Simulation summary

formula	space group	system	method	remark	γ$_{surf}$ [J/m2]
KLi2Sb	Pmmn	(100) surface, 14.2 Å film	WC	doubtful: it includes the strain energy of another functional's geometry	0.52
pyroxene-type BiGaO$_3$(001)	-	9.9 Å film	r²SCAN	-	1.38
tetragonal Ir3 Ru1(110)	P4/mmm, No. 123	3.8 Å film	PBEsol	-	3.37
tetragonal ordered Hf$_{0.5}$Zr$_{2.5}$Ru$_2$(110)	P4/mmm, No. 123	6.9 Å film	r2SCAN+SOC	doubtful: it includes the strain energy of another functional's geometry	2.09
NiGe	P4/nmm	(001) surface, 19.2 Å film	PET-OMat-S (machine-learned potential)	-	1.00
monoclinic ordered AlP$_{0.4}$As$_{0.6}$(100)	C2, No. 5	17.7 Å film	vdW-DF-cx	doubtful: it includes the strain energy of another functional's geometry	1.66
rhombohedral As8 Ir1 Pd3(0001)	R-3, No. 148	6.9 Å film	PBEsol	doubtful: the cells may differ in a second way, such as a distortion that only some of them made, so their differences needn't come from the stated change	1.40
tetragonal Nb1 Zn5 Zr4(110)	P4/mmm, No. 123	4.8 Å film	HSE06	doubtful: it includes the strain energy of another functional's geometry	1.79
tetragonal Au1 Fe1 Pt2(110)	P4/mmm, No. 123	7.8 Å film	EAM (force field)	-	1.99
hexagonal N4 Nb1 Ti1 Zr2(11-20)	P-6m2, No. 187	6.1 Å film	PET-MAD-S 1.6 (machine-learned potential)	-	2.62
tetragonal Hf1 N5 Y4(110)	I4/m, No. 87	10.7 Å film	r2SCAN+SOC	doubtful: it includes the strain energy of another functional's geometry	1.86
trigonal P2 Sr1 Zn2(11-20)	P-3m1, No. 164	4.0 Å film	MACE-MPA-0 (machine-learned potential)	-	0.66
orthorhombic Al1 Fe2 Pt3(010)	Cmmm, No. 65	5.8 Å film	PBEsol	-	2.14
Pt7Ag5	P2/m	(100) surface, 11.9 Å film	r²SCAN	-	1.68
In3Se	R-3m	(11-20) surface, 7.8 Å film	r²SCAN	-	0.35
hexagonal Bi1 Ca1 Cu1(10-10)	P-62m, No. 189	12.4 Å film	r²SCAN	-	0.70